First-principles data

Calculations on monoclinic HfTa2Se6 in C2/m, No. 12 with HISS yield a computed band gap of 0.00 eV. Calculations on magnesium replacing tin in hexagonal Pt2Zn3Sn2 in P6_3/mmc, No. 194 (1/12 substitution) with HSE06 yield a substitution energy of -0.29 eV. Calculations on substitutional indium in fcc Cu (1/27 substitution) with PET-MAD-S 1.6 (machine-learned potential) yield a substitution energy of 0.45 eV. With r2SCAN+D3(BJ), we obtain for rhombohedral InTeS2 in R-3m, No. 166 a formation energy of -0.46 eV per atom. Calculations on the (10-10) surface plane of trigonal Pt8Ag in P-31m, No. 162 (film 8.3 angstroms in thickness) with PBEsol yield a density of states within about 0.2 eV of the Fermi level of 1.723 states/eV per atom. Calculations on the (001) surface plane of orthorhombic CoNi2 in Immm, No. 71 (film 14.7 angstroms in thickness) with LDA (remark: doubtful: it includes the strain energy of another functional's geometry) yield a surface energy of 2.97 J/m². With vdW-DF2, we obtain for gold replacing selenium in beta-InSe (1/16 substitution) (remark: doubtful: the moment doesn't fit the electron count, so bands are partly filled on this k-mesh) a net spin moment of the cell of 0.779 μB and a largest spin moment on one atom of 0.066 μB. Calculations on the (0001) surface plane of rhombohedral IrPt3Sb8 in R-3, No. 148 (film 7.5 angstroms in thickness) with PBEsol yield a density of states within about 0.2 eV of the Fermi level of 0.633 states/eV per atom. With PBEsol, we obtain for tetragonal CaPbS2 in P4/mmm, No. 123 a volume of 24.3 Å³ per atom. With GAM, we obtain for the neutral niobium vacancy (8-fold site) in tetragonal Nb3Ru4Cu in I4/mmm, No. 139 (32-atom host supercell, chemical potentials taken from the elemental phases) (remark: doubtful: it includes the strain energy of another functional's geometry) a formation energy of 3.88 eV. Calculations on the (110) surface plane of tetragonal MgLa3Y2 in P4/mmm, No. 123 (film 10.3 angstroms in thickness) with BLYP yield a density of states within about 0.2 eV of the Fermi level of 1.519 states/eV per atom. Calculations on a (100) film of CrRh3 (about 8 Å thick, with Ga for the outermost Cr) with PBEsol yield a net magnetic moment of 0.14 μB per atom. With LDA, we obtain for ZrTiFe2H2 in C2/m (remark: doubtful: it includes the strain energy of another functional's geometry) a formation energy of -0.38 eV per atom. With r2SCAN+D4, we obtain for the (11-20) surface plane of hexagonal NaLiO2 in P6_3/mmc, No. 194 (film 4.9 angstroms in thickness) a surface energy of 0.94 J/m². Calculations on tin replacing zirconium in rhombohedral Zr2ZnN in R-3m, No. 166 (1/14 substitution) with PBEsol yield a density of states within about 0.4 eV of the Fermi level of 0.486 states/eV per atom. With r2SCAN, we obtain for monoclinic Ta2Te5Se3 in Pm, No. 6 a computed band gap of 0.00 eV. Calculations on cubic YScRhNi in F-43m, No. 216 with PBEsol yield a density of states within about 0.4 eV of the Fermi level of 0.619 states/eV per atom. With HSE06, we obtain for the (001) surface plane of orthorhombic Ni2B in Pnma, No. 62 (film 9.3 angstroms in thickness) a work function of 4.86 eV. With PET-OMAD-S (machine-learned potential), we obtain for TlSe-type KInS2 a lowest optical phonon at the zone centre (negative if imaginary) of 71.67 cm⁻¹. Calculations on the (001) surface plane of monoclinic Sr2Ag in C2/m, No. 12 (film 22.5 angstroms in thickness) with PET-OMat-S (machine-learned potential) yield a surface energy of 0.30 J/m². Calculations on hexagonal Ba5Ga2Al3Sn in P-6m2, No. 187 with PBEsol (remark: doubtful) yield a density of states within about 0.4 eV of the Fermi level of 0.443 states/eV per atom. With PBEsol, we obtain for tetragonal HoAu2Si2 in I4/mmm, No. 139 a volume of 18.1 Å³ per atom. With HSE06+D3(BJ), we obtain for neutral titanium on the zirconium site in monoclinic ZrTiSe4 in C2/m, No. 12 (supercell size: 36 atoms) a density of states within about 0.4 eV of the Fermi level of 0.058 states/eV per atom. With r2SCAN, we obtain for trigonal MgLaPt2Al2 in P-3m1, No. 164 a density of states within about 0.4 eV of the Fermi level of 0.521 states/eV per atom.